{"compound": "Rb3K4AgBr8", "space_group": "C2/m", "method": "r2SCAN+rVV10", "silver electric field gradient (Vzz) [×10²¹ V/m²]": 4.42, "EFG asymmetry parameter η at the Ag site": 0.12}
{"compound": "NiAuO2", "space_group": "P63/mmc, #194", "method": "r2SCAN+U", "nickel electric field gradient (Vzz) [×10²¹ V/m²]": 0.44, "EFG asymmetry parameter η at the Ni site": 0.00, "modulus of the nickel nuclear quadrupole coupling e²Qq/h [MHz]": 1.74, "highest nuclear quadrupole resonance frequency of nickel [MHz]": 0.869, "oxygen electric field gradient (Vzz) [×10²¹ V/m²]": 6.18, "EFG asymmetry parameter η at the O site": 0.00}
{"compound": "SrTiPt2Al", "space_group": "I-4m2, #119", "method": "r2SCAN", "strontium electric field gradient (Vzz) [×10²¹ V/m²]": 5.81, "EFG asymmetry parameter η at the Sr site": 0.00, "modulus of the strontium nuclear quadrupole coupling e²Qq/h [MHz]": 42.8, "highest nuclear quadrupole resonance frequency of strontium [MHz]": 7.14, "titanium electric field gradient (Vzz) [×10²¹ V/m²]": 1.87, "EFG asymmetry parameter η at the Ti site": 0.00}
{"compound": "Ti6Ni16Ge7", "space_group": "Fm-3m", "method": "r2SCAN", "titanium electric field gradient (Vzz) [×10²¹ V/m²]": 1.91, "EFG asymmetry parameter η at the Ti site": 0.00, "modulus of the titanium nuclear quadrupole coupling e²Qq/h [MHz]": 11.4, "highest nuclear quadrupole resonance frequency of titanium [MHz]": 2.45}
{"compound": "C6H18ClN3O7S", "space_group": "P31c, #159", "method": "r2SCAN+rVV10", "nitrogen electric field gradient (Vzz) [×10²¹ V/m²]": 2.40, "EFG asymmetry parameter η at the N site": 0.13, "modulus of the nitrogen nuclear quadrupole coupling e²Qq/h [MHz]": 1.18, "highest nuclear quadrupole resonance frequency of nitrogen [MHz]": 0.927, "sulfur electric field gradient (Vzz) [×10²¹ V/m²]": 1.03, "EFG asymmetry parameter η at the S site": 0.00}
{"compound": "Na2Sr6Rh", "space_group": "Fm-3m, #225", "method": "r2SCAN", "sodium electric field gradient (Vzz) [×10²¹ V/m²]": 0.00, "strontium electric field gradient (Vzz) [×10²¹ V/m²]": -3.76, "EFG asymmetry parameter η at the Sr site": 0.00, "modulus of the strontium nuclear quadrupole coupling e²Qq/h [MHz]": 27.7, "highest nuclear quadrupole resonance frequency of strontium [MHz]": 4.62, "rhodium electric field gradient (Vzz) [×10²¹ V/m²]": 0.00}
{"compound": "CsAuSeS2", "space_group": "C2/c, #15", "method": "r2SCAN+rVV10", "cesium electric field gradient (Vzz) [×10²¹ V/m²]": 3.16, "EFG asymmetry parameter η at the Cs site": 0.20, "modulus of the cesium nuclear quadrupole coupling e²Qq/h [MHz]": 0.262, "highest nuclear quadrupole resonance frequency of cesium [MHz]": 0.056, "selenium electric field gradient (Vzz) [×10²¹ V/m²]": -66.0, "EFG asymmetry parameter η at the Se site": 0.33}
{"compound": "Ba(OH)Br", "space_group": "Pnma, #62", "method": "r2SCAN", "bromine electric field gradient (Vzz) [×10²¹ V/m²]": -3.00, "EFG asymmetry parameter η at the Br site": 0.78, "modulus of the bromine nuclear quadrupole coupling e²Qq/h [MHz]": 22.4, "highest nuclear quadrupole resonance frequency of bromine [MHz]": 12.3}
{"compound": "Ba2BiTaS6", "space_group": "C2/m, #12", "method": "r2SCAN+rVV10", "barium electric field gradient (Vzz) [×10²¹ V/m²]": -5.93, "EFG asymmetry parameter η at the Ba site": 0.75, "modulus of the barium nuclear quadrupole coupling e²Qq/h [MHz]": 33.8, "highest nuclear quadrupole resonance frequency of barium [MHz]": 18.4, "bismuth electric field gradient (Vzz) [×10²¹ V/m²]": -4.74, "EFG asymmetry parameter η at the Bi site": 0.26}
{"compound": "CaNbIr", "space_group": "P4/nmm, #129", "method": "r2SCAN", "calcium electric field gradient (Vzz) [×10²¹ V/m²]": -1.47, "EFG asymmetry parameter η at the Ca site": 0.00, "modulus of the calcium nuclear quadrupole coupling e²Qq/h [MHz]": 1.45, "highest nuclear quadrupole resonance frequency of calcium [MHz]": 0.310, "niobium electric field gradient (Vzz) [×10²¹ V/m²]": 7.01, "EFG asymmetry parameter η at the Nb site": 0.00}
{"compound": "SrLaMg10", "space_group": "Pmmm, #47", "method": "r2SCAN", "strontium electric field gradient (Vzz) [×10²¹ V/m²]": 0.85, "EFG asymmetry parameter η at the Sr site": 0.83, "modulus of the strontium nuclear quadrupole coupling e²Qq/h [MHz]": 6.25, "highest nuclear quadrupole resonance frequency of strontium [MHz]": 0.981, "lanthanum electric field gradient (Vzz) [×10²¹ V/m²]": 1.24, "EFG asymmetry parameter η at the La site": 0.06}
{"compound": "AgBi2TeS3", "space_group": "R-3m, #166", "method": "r2SCAN+rVV10", "silver electric field gradient (Vzz) [×10²¹ V/m²]": 13.3, "EFG asymmetry parameter η at the Ag site": 0.00, "tellurium electric field gradient (Vzz) [×10²¹ V/m²]": 21.3, "EFG asymmetry parameter η at the Te site": 0.00, "sulfur electric field gradient (Vzz) [×10²¹ V/m²]": 2.19, "EFG asymmetry parameter η at the S site": 0.38}
{"compound": "Rh4PdZn5", "space_group": "P4/mmm", "method": "r2SCAN", "palladium electric field gradient (Vzz) [×10²¹ V/m²]": -2.10, "EFG asymmetry parameter η at the Pd site": 0.00, "modulus of the palladium nuclear quadrupole coupling e²Qq/h [MHz]": 33.6, "highest nuclear quadrupole resonance frequency of palladium [MHz]": 10.1}
{"compound": "TaV2Pt", "space_group": "P42/mmc, #131", "method": "r2SCAN", "tantalum electric field gradient (Vzz) [×10²¹ V/m²]": 17.7, "EFG asymmetry parameter η at the Ta site": 0.00, "modulus of the tantalum nuclear quadrupole coupling e²Qq/h [MHz]": 1356, "highest nuclear quadrupole resonance frequency of tantalum [MHz]": 291, "vanadium electric field gradient (Vzz) [×10²¹ V/m²]": 1.85, "EFG asymmetry parameter η at the V site": 0.90}
{"compound": "Li2Mn3RhO8", "space_group": "C2/m, #12", "method": "r2SCAN+U", "lithium electric field gradient (Vzz) [×10²¹ V/m²]": -0.064, "EFG asymmetry parameter η at the Li site": 0.10, "modulus of the lithium nuclear quadrupole coupling e²Qq/h [MHz]": 0.062, "highest nuclear quadrupole resonance frequency of lithium [MHz]": 0.031, "rhodium electric field gradient (Vzz) [×10²¹ V/m²]": 3.02, "EFG asymmetry parameter η at the Rh site": 0.37}
{"compound": "Tl2ZrI4Cl2", "space_group": "C2/m, #12", "method": "r2SCAN+rVV10", "iodine electric field gradient (Vzz) [×10²¹ V/m²]": 12.5, "EFG asymmetry parameter η at the I site": 0.92, "modulus of the iodine nuclear quadrupole coupling e²Qq/h [MHz]": 209, "highest nuclear quadrupole resonance frequency of iodine [MHz]": 55.9, "chlorine electric field gradient (Vzz) [×10²¹ V/m²]": 3.01, "EFG asymmetry parameter η at the Cl site": 0.37}
{"compound": "Sc6PS5", "space_group": "C2/m", "method": "r2SCAN", "phosphorus electric field gradient (Vzz) [×10²¹ V/m²]": -0.11, "EFG asymmetry parameter η at the P site": 0.53}
{"compound": "HfSiSe", "space_group": "P4/nmm", "method": "r2SCAN", "hafnium electric field gradient (Vzz) [×10²¹ V/m²]": 9.53, "EFG asymmetry parameter η at the Hf site": 0.00, "modulus of the hafnium nuclear quadrupole coupling e²Qq/h [MHz]": 777, "highest nuclear quadrupole resonance frequency of hafnium [MHz]": 166, "silicon electric field gradient (Vzz) [×10²¹ V/m²]": -5.18, "EFG asymmetry parameter η at the Si site": 0.00}
{"compound": "ZrPd6Ag", "space_group": "P4/mmm, #123", "method": "r2SCAN", "zirconium electric field gradient (Vzz) [×10²¹ V/m²]": -1.22, "EFG asymmetry parameter η at the Zr site": 0.00, "modulus of the zirconium nuclear quadrupole coupling e²Qq/h [MHz]": 5.19, "highest nuclear quadrupole resonance frequency of zirconium [MHz]": 1.56, "silver electric field gradient (Vzz) [×10²¹ V/m²]": 0.94, "EFG asymmetry parameter η at the Ag site": 0.00}
{"compound": "CsSn2(AsO4)3", "space_group": "R-3c, #167", "method": "r2SCAN", "arsenic electric field gradient (Vzz) [×10²¹ V/m²]": -1.94, "EFG asymmetry parameter η at the As site": 0.28, "modulus of the arsenic nuclear quadrupole coupling e²Qq/h [MHz]": 14.6, "highest nuclear quadrupole resonance frequency of arsenic [MHz]": 7.38}
{"compound": "Ti2MnAu", "space_group": "P4/mmm, #123", "method": "r2SCAN", "titanium electric field gradient (Vzz) [×10²¹ V/m²]": 0.64, "EFG asymmetry parameter η at the Ti site": 0.00, "modulus of the titanium nuclear quadrupole coupling e²Qq/h [MHz]": 3.84, "highest nuclear quadrupole resonance frequency of titanium [MHz]": 0.823, "manganese electric field gradient (Vzz) [×10²¹ V/m²]": 0.55, "EFG asymmetry parameter η at the Mn site": 0.00}
{"compound": "CsRb2FeCl5", "space_group": "I4/mcm", "method": "r2SCAN+U+rVV10", "cesium electric field gradient (Vzz) [×10²¹ V/m²]": -3.76, "EFG asymmetry parameter η at the Cs site": 0.00, "modulus of the cesium nuclear quadrupole coupling e²Qq/h [MHz]": 0.312, "highest nuclear quadrupole resonance frequency of cesium [MHz]": 0.067, "rubidium electric field gradient (Vzz) [×10²¹ V/m²]": -3.99, "EFG asymmetry parameter η at the Rb site": 0.04}
{"compound": "Sc4Pd2AgAu", "space_group": "R-3m, #166", "method": "r2SCAN", "palladium electric field gradient (Vzz) [×10²¹ V/m²]": 0.05, "EFG asymmetry parameter η at the Pd site": 0.00, "modulus of the palladium nuclear quadrupole coupling e²Qq/h [MHz]": 0.801, "highest nuclear quadrupole resonance frequency of palladium [MHz]": 0.240, "silver electric field gradient (Vzz) [×10²¹ V/m²]": -1.12, "EFG asymmetry parameter η at the Ag site": 0.00}
{"compound": "CsAgScCl5", "space_group": "C2/c, #15", "method": "r2SCAN+rVV10", "cesium electric field gradient (Vzz) [×10²¹ V/m²]": -5.93, "EFG asymmetry parameter η at the Cs site": 0.72, "modulus of the cesium nuclear quadrupole coupling e²Qq/h [MHz]": 0.492, "highest nuclear quadrupole resonance frequency of cesium [MHz]": 0.100, "silver electric field gradient (Vzz) [×10²¹ V/m²]": 5.41, "EFG asymmetry parameter η at the Ag site": 0.60}